{"compound": "Mo", "space_group": "Im3̄m, cubic", "system": "cleavage along a (100) plane doped with Sc at Mo sites, 2.52 Sc atoms/nm² (1 per 4 primitive surface cells), charge-neutral supercell, cleaved between atomic layers 1.58 Å apart", "method": "r2SCAN+rVV10 on r2SCAN geometries", "remark": "not checked against measurements; r2SCAN probably overstates the clean faces' magnetism", "ideal work of separation to form two relaxed surfaces [J/m2]": 6.81}
{"compound": "Bi2 Te3", "space_group": "R3̄m, rhombohedral", "system": "mode I cleavage on (0001), tetradymite structure, both surfaces Te-terminated, split across an interplanar spacing of 2.97 Å", "method": "rev-vdW-DF2 on rescaled r2SCAN+rVV10 geometries", "remark": "not checked against measurements", "ideal work of separation to form two surfaces relaxed with (1×1) periodicity [J/m2]": 0.294, "rigid decohesion energy (sum over both surfaces, no relaxation) [J/m2]": 0.293, "maximum cohesive stress σ_max for rigid separation, estimated at the r2SCAN+rVV10 peak position [GPa]": 1.21}